rev-vdW-DF2 gives Ru(CH3C(O)CHC(CH2)O)(acac) adsorbed on Ru(0001) (acac: acetylacetonate) a minimum Ru-Ru bond length between adsorbate and surface of 2.49 angstrom, a minimum adsorbate–surface C–Ru distance of 2.20 angstrom, a minimum adsorbate–surface O–Ru distance of 2.14 angstrom, a d_max(C-C) within the adsorbate of 1.52 angstrom, a maximum Ru-O bond length within the adsorbate of 2.06 angstrom and a maximum C-O bond length within the adsorbate of 1.39 angstrom.